crystal & space group & system & theory & average outward displacement of the defect's nearest neighbors [angstrom] & largest displacement magnitude among host-lattice atoms [angstrom] \\
\hline
Cd6SeTe5 & P1, No. 1 & V(Te)× defect (site 4 of 5), 24-atom supercell & HSE06 hybrid DFT & -0.124 & 0.983 \\
BaZnAlSi2 & I-4m2, No. 119 & V(Ba)× defect, 25-atom supercell & r2SCAN meta-GGA & -0.071 & 0.144 \\
La6GeP2Te3 & P-1, No. 2 & V(La)× defect (next to 2 Ge, 1 P and 3 Te), 36-atom supercell & r2SCAN meta-GGA & 0.064 & 0.185 \\
Cs2Pt2NiSe4 & Fmmm, No. 69 & V(Ni)× defect, 36-atom supercell & r2SCAN meta-GGA & 0.084 & 0.086 \\
Ca2VN3 & Cmc21, No. 36 & v(N)× defect (5-fold site), 36-atom supercell & r2SCAN meta-GGA & 0.109 & 0.127 \\
Co2Ni3Al2 & C2/m, No. 12 & V(Ni)× defect (next to 4 Al, 5 Co and 3 Ni), 28-atom supercell & DFT (PBEsol) & -0.028 & 0.134 \\
Nb6RuIn & Pm-3, No. 200 & V(Ru)× defect, 32-atom supercell & r2SCAN meta-GGA & 0.039 & 0.043 \\
In3Ga2Al3N8 & Cmm2, No. 35 & Al(Ga)× defect (site 1 of 2), 32-atom supercell & r2SCAN meta-GGA & -0.054 & 0.055 \\
Ti7Al & Fm-3m, No. 225 & V(Ti)× defect (next to 2 Al and 10 Ti), 32-atom supercell & r2SCAN meta-GGA & 0.030 & 0.065 \\
Pt4NiCuAl9 & P1, No. 1 & V(Pt)× defect (site 4 of 4), 45-atom supercell & r2SCAN meta-GGA & -0.014 & 0.049 \\
YSc5S6 & C2/m, No. 12 & Y(Sc)× defect (site 2 of 3), 36-atom supercell & r2SCAN meta-GGA & 0.072 & 0.080 \\
La2CuZnSi2 & P-6m2 & neutral Si-on-Cu antisite, 24-atom cell & r2SCAN meta-GGA & 0.049 & 0.060 \\
WMo3Cu2Al10 & Cmmm, No. 65 & Mo(Al)× defect (next to 6 Al, 2 Cu, 2 Mo and 2 W), 32-atom supercell & r2SCAN meta-GGA & 0.006 & 0.138 \\
Ta3WC3 & R3m, No. 160 & V(Ta)× defect (site 2 of 3), 28-atom supercell & r2SCAN meta-GGA & 0.019 & 0.156 \\
ordered InP0.5As0.5 & P3m1, No. 156 & V(As)× defect, 36-atom supercell & r2SCAN meta-GGA & -0.209 & 0.449 \\
Mg4RhGa & I4/mcm, No. 140 & V(Mg)× defect, 24-atom supercell & r2SCAN meta-GGA & -0.053 & 0.480 \\
Ca4Mg3 & R-3 & neutral Ca-on-Mg antisite, 28-atom cell & r2SCAN meta-GGA & 0.047 & 0.199 \\
Cd4Zn4Se7Te & P3m1, No. 156 & V(Se)× defect (site 6 of 7), 48-atom supercell & r2SCAN meta-GGA & 0.000 & 0.823 \\
Ti5VAu2 & P-4m2, No. 115 & v(V)× defect, 32-atom supercell & r2SCAN meta-GGA & 0.005 & 0.062 \\
Ca2Zn3Ga4Sn & P-4m2, No. 115 & V(Zn)× defect (5-fold site), 30-atom supercell & r2SCAN meta-GGA & -0.184 & 0.211 \\
ordered Cd0.8Hg0.2Te & I-4m2, No. 119 & Hg(Cd)× defect (site 1 of 2), 30-atom supercell & r2SCAN meta-GGA & 0.008 & 0.009 \\
Cs2NiCl5 & I4mm, No. 107 & V(Cs)× defect, 32-atom supercell & r2SCAN meta-GGA & 0.068 & 0.146 \\
Ba2HfTe4 & P21/m & neutral Hf vacancy, 28-atom cell & r2SCAN meta-GGA & -0.385 & 0.638 \\
NbIrCo2 & P4/mmm, No. 123 & V(Co)× defect, 32-atom supercell & r2SCAN meta-GGA & -0.006 & 0.076 \\
La2Pd4InAl3 & C222, No. 21 & Al(La)× defect, 30-atom supercell & r2SCAN meta-GGA & -0.079 & 1.185 \\
HfPdZn4 & P4/mmm, No. 123 & V(Zn)× defect (13-fold site), 24-atom supercell & r2SCAN meta-GGA & -0.051 & 0.218 \\
Ga4N3P & Pmn21, No. 31 & V(Ga)× defect (site 3 of 3), 32-atom supercell & r2SCAN meta-GGA & 0.309 & 0.375 \\
Pd2Ni12Ge7 & P-6 & neutral Ni-on-Ge antisite (site 1 of 3), 42-atom cell & r2SCAN meta-GGA & -0.013 & 0.032 \\
WMo2Al & Fm-3m & neutral Mo-on-Al antisite, 32-atom cell & r2SCAN meta-GGA & -0.037 & 0.045 \\
Tl5Te3 & I4/mcm, No. 140 & Tl(Te)× defect (8-fold site), 32-atom supercell & r2SCAN meta-GGA & 0.155 & 0.410 \\
Ga6PAs4Sb & Pmm2, No. 25 & V(Ga)× defect (site 4 of 6), 24-atom supercell & r2SCAN meta-GGA & -0.091 & 0.222 \\
Al4N3P & Pm, No. 6 & P(Al)× defect (site 2 of 4), 32-atom supercell & r2SCAN meta-GGA & 0.195 & 0.621 \\